[rev-vdW-DF2] rhombohedral Pd2PtTe3Se3 (R3, #146): DOS near EF (about ±0.4 eV) = 0.440 states/eV per atom, Hill-averaged shear modulus GH = 27.85 GPa, VRH Young's modulus = 72.61 GPa, highest Γ-point phonon frequency of the simulation cell = 193.4 cm-1, Poisson's ratio from the Hill-averaged bulk and shear moduli = 0.303, speed of sound (longitudinal, polycrystalline) = 3.465 km s⁻¹
[r2SCAN+SOC] hexagonal zirconium niobium nitride (Zr5NbN6) (P-6m2, #187): DOS near EF (about ±0.4 eV) = 0.287 states/eV per atom
[DFT-r2SCAN] W2SSe3 (P-3m1): DOS near EF (about ±0.4 eV) = 0.437 states/eV per atom
[DFT-HSE06] Mg2AgPtSb2 (P-4m2): DOS near EF (about ±0.4 eV) = 0.272 states/eV per atom
[DFT-r2SCAN] TiTa4Mo (P-1): DOS near EF (about ±0.4 eV) = 1.185 states/eV per atom
[r2SCAN+rVV10] Mg3Pd6Ag2Au (C2/m), +0.8% biaxial strain in the (001) plane: DOS near EF (about ±0.4 eV) = 0.342 states/eV per atom
[DFT-HSE06] SrCo2Al9 (P6/mmm): DOS near EF (about ±0.4 eV) = 0.129 states/eV per atom
[DFT-HSE06] orthorhombic GaInNAs (Pmn21, #31): DOS near EF (about ±0.4 eV) = 0.017 states/eV per atom